We ran DFT-PBEsol on the band of the bend of CH bonded to two C and Hf (mixed with the C-C stretch of CH bonded to two C and Hf; the 3rd highest in wavenumber of 5 such; 2 modes per cell) at the reacting site before the step O-H* + O-Hf(C5H5)(NMe2)2* → (O)2Hf(C5H5)(NMe2)* + HNMe2 (earlier: HfCp(NMe2)3 binds at O-H and loses NMe2 as HNMe2) on amorphous SiO2 with 4.1 OH per nm² (1.5 nm² cell) (remark: such values missed their lab check in r2SCAN+rVV10; one small patch, and a learned potential made the glass) and found that its harmonic vibrational frequency (intensity-weighted average) is 1005 cm^-1.
When the band of the Si-H stretch of SiH bonded to three Si (2 modes per cell) at the reacting site after the step Si-H* + RuCp2 → Si-Ru(C5H5)* + CpH on Si(100)-(2×1):H with one H bonded to each Si of every dimer (computational cell 1.2 nm² in area) is calculated with DFT-PBEsol (remark: the product may have lower forms), the harmonic vibrational frequency (intensity-weighted average) is 2071 cm^-1.
We ran rev-vdW-DF2 on the band of the antisymmetric Si-N stretch of NH bonded to two Si (one mode per cell) at the reacting site after the step N-H* + SiMe3Cl → N-SiMe3* + HCl on β-Si₃N₄(0001) with surface densities of 6.0 nm⁻² for NH₂ and 6.0 nm⁻² for NH (computational cell 1.5 nm² in area) (remark: such values missed their lab check in r2SCAN+rVV10; the product may have lower forms) and found that its band position (harmonic approximation) is 965 cm^-1.
When La at the Al position next to C at the O position (La_Al–C_O) in α-Al₂O₃ [R3̄c] (charge 0, C1 symmetry, local vibrational mode: the 2nd highest of 2, mainly a stretch of Al-C) is calculated with PBEsol at r2SCAN's lattice (remark: its lab check passed, but had no case like this; may lie within the host's longitudinal optical band), the harmonic wavenumber ν̃ is 873 cm^-1.
We ran DFT-PBEsol on the band of the N-H stretch of NH bonded to Al and Mo (one mode per cell) at the reacting site after the step N-H* + MoO2Cl2 → N-MoO2Cl* + HCl on saturated AlN(101̄0) with one Al–NH₂ bond per topmost Al and one N–H bond per topmost N (computational cell 0.9 nm² in area) (remark: the product may have lower forms) and found that its band position (harmonic approximation) is 3335 cm^-1.
We ran RPBE at r2SCAN's lattice on an O self-interstitial next to H at an interstitial site (Oᵢ–Hᵢ) in monoclinic HfO₂ (charge -1, C1 symmetry, local vibrational mode: the 2nd highest of 3, a bend or wag of H across its bond to O) and found that its harmonic wavenumber ν̃ is 994 cm^-1.
We ran DFT-PBEsol on the band of the bend of OH bonded to three Mg (6 modes per cell) at the reacting site after the step O-H* + MoO2Cl2 → O-MoO2Cl* + HCl on hydroxylated MgO(111), with 13.1 bridging OH per nm² (computational cell 0.9 nm² in area) (remark: such values missed their lab check in r2SCAN+rVV10; the product may have lower forms; less sure, as it couples to atoms that were held) and found that its harmonic vibrational frequency (intensity-weighted average) is 698 cm^-1.